Calculated properties

a single Ti atom inserted into an amorphous SiCN:H network with 21 at.% H (defect charge 0, energetically preferred site of each cell, arithmetic mean over cells) was studied in DD-PBE0 on r2SCAN geometries (remark: not checked against measurements; the glass is a bond-switching model; the guest binds to a flaw of the glass in some cells), where its dissolution energy with respect to a free Ti atom equals -6.56 eV.
Within optB88-vdW//rev-vdW-DF2, Ru(Me-amd)2(CO) adsorbed on Al/Ru-terminated RuAl(110) (Me-amd: N,N'-dimethylacetamidinate) (remark: the same calculation in rev-vdW-DF2 missed its lab check) is found to have a formation energy relative to Ru(s), CH4(g), NH3(g), H2O(g) and H2(g) of 7.41 eV.
Within DD-PBE0 on HSE06 geometries, Ge_La–V_O in hexagonal lanthanum(III) oxide in P-3m1 (charge 0, spin 1/2, on the O site with 4 La at a mean 2.39 Å, about Cs symmetry, nucleus: La with 7 O at 2.34 to 2.94 Å, 3.89 Å from the atom with the most spin, mean of 2 alike) (remark: this charge is never the stable one; the isotropic part lacks core polarization) is found to have an A_iso(¹³⁹La) of 7.80 MHz and a lanthanum-139 axial hyperfine parameter b (with A∥ = a + 2b) of 2.47 MHz.
A Sb_i center in zircon-type hafnium(IV) silicate (lowest-energy state along the hop path) was studied in r2SCAN (remark: a rival form or path lies close; not checked against measurements), where its lowest eigenvalue of the elastic dipole tensor in charge state -1, with the Fermi level at the VBM (positive for lattice expansion) equals 12.8 eV, its intermediate principal value of the elastic dipole tensor (positive = expansive) for charge state -1, Fermi level at the VBM equals 35.4 eV and its maximum eigenvalue of the elastic dipole tensor Pij for q = -1 and EF = E_VBM (positive = expansive) equals 56.6 eV.
Within r2SCAN-D4//ωB97X-D3(BJ), the Hf(OH)2Cl2···H2O precursor complex on the gas-phase protolysis pathway to Hf(OH)3Cl + HCl (S = 0) (remark: not checked against measurements) is found to have an enthalpy change from the free reactants at 298 K of -63.2 kJ/mol.
the aqueous oxidation of the Si-H bond of Si-H at a corner of a ten-atom cage cut from silicon and capped with H, as on a (111) face (a cluster model of silicon) by peracetic acid with HF (microsolvated by 3 additional waters, 1 M etchant with its components preassociated, oxidation in a single step) was studied in r2SCAN-D4/SMD//B3LYP-D4 (remark: this method missed its lab check; another saddle is lower in this method), where its activation free energy at 25 °C (largest rise from the reactants or any earlier minimum) equals 84.7 kJ/mol and its base-10 logarithm of the per-bond Eyring rate in s⁻¹ at 25 °C and a pre-associated etchant concentration of 1 mol L⁻¹ equals -2.0.
Within r2SCAN, a Ga atom (bonded to 4 O; 3.06 Å from the defect) at an O vacancy with one H 3.4 Å away (charge -1; as H on metal; the missing O was bonded to 2 Ga and 2 Zn; the metals nearest to the vacant site are Zn at 1.3 Å, Zn at 1.6 Å, Ga at 2.3 Å, In at 2.8 Å and Ga at 3.2 Å) in amorphous InGaZnO4 quenched at 3 K/ps (remark: not checked against measurements; a learned potential made the glass; it may ionize in a larger cell; metals trap two of the electrons, and in HSE06 such forms are almost never as stable as charge +1; without the cell's charged background, about 0.2 eV higher per unit of positive charge; with the core hole its sign may differ) is found to have an initial-state ΔBE(Ga 1s) vs. the Ga mean in the defect-free film of 0.25 eV and a defect-induced initial-state shift in the Ga 1s binding energy of the same atom of -0.02 eV.
Within r2SCAN+rVV10//rev-vdW-DF2, the reaction Ru(cymene)(chd)* + O* → Ru(chd)* + cyclo[C(CH(CH3)2)CH(O)CHC(CH3)CHCH]* on Ru(0001) precovered with 5.0 O per nm² (1.59 nm² cell, chd: 1,3-cyclohexadiene, cymene: p-cymene) (remark: the same calculation in rev-vdW-DF2 missed its lab check on clean surfaces' barriers; only an estimate, as no saddle converged) is found to have an Ea relative to separately adsorbed reactants of 1.65 eV.
Within ωB97M-V/SMD//B3LYP-D4 with no outer waters and a literature proton hydration energy, the acid ionization [La(C6H5O7)(H2O)6](aq) ⇌ H⁺(aq) + [La(C6H5O7)(OH)(H2O)5]⁻(aq) (ligand, in any protonation state: citrate) (remark: this method missed its lab check; the method's mean absolute error on like measurements is 4.1 log units) is found to have an acid ionization constant (pK_a) at 25 °C of 13.7 and a standard Gibbs free energy of reaction at 25 °C of 78.2 kJ/mol.
CH3 on Si-terminated tetragonal MoSi2(112) with 6.5 preadsorbed Br atoms per nm² (1.24 nm² surface supercell) was studied in rev-vdW-DF2 (remark: the surface itself rearranges; the layer rearranges into a higher form than its reference, and a lower one may exist; the layer has a lower arrangement that the search missed), where its net QTAIM charge on the adsorbate equals -0.60 e, its ΔΦ (after minus before adsorption) equals -0.26 eV and its upper end of the adsorbate's harmonic vibrational spectrum equals 3046 cm-1.
Within binary-encounter-Bethe (BEB) theory on G0W0 levels//ωB97X-D3(BJ), gaseous AlF2 (name: aluminium difluoride) (remark: not checked against measurements) is found to have an electron energy E_max at peak ionization cross section of 94 eV.
the decomposition of adsorbed SiH2Cl2 to adsorbed SiHCl2 and adsorbed H on silicon-terminated C54 TiSi2(111) with 5.9 preadsorbed iodine atoms per square nanometer (1.36 nm² surface supercell) was studied in harmonic transition-state theory on rev-vdW-DF2 (remark: this method missed its lab check on clean surfaces' barriers; the surface itself rearranges; the layer rearranges into a lower form than its reference; the layer has a lower arrangement that the search missed; counts from the reactant's rearranged layer; the top may be too high, as its layer is in a higher form than the reactant's), where its log10(kf/s⁻¹) at 200 °C equals -0.4, its log10(kf/s⁻¹) at 300 °C equals 1.7 and its log10(kf/s⁻¹) at 400 °C equals 3.2.